Calculated properties

We ran PBEsol on the zinc indium germanide ZnInGe3 in Cm and found that its avg. 1NN shell distance (Ge site) is 2.805 Å.